Simulation summary

With HISS, we obtain for the Be_Si–Mg_Si center in 4H-SiC (both on k sites of Si, spin moment 0 μB in charge state -2 and 1 μB in charge state -3, metastable in charge state -3) (remark: the spin is unsure; a lower electronic state was found; the pair isn't bound at some charges; such barriers missed their lab check, and real ones can be far lower) a classical electron capture barrier at charge -2 from the configuration coordinate diagram of 0.12 eV and a Marcus barrier for electron capture in charge state -2 of 0.53 eV.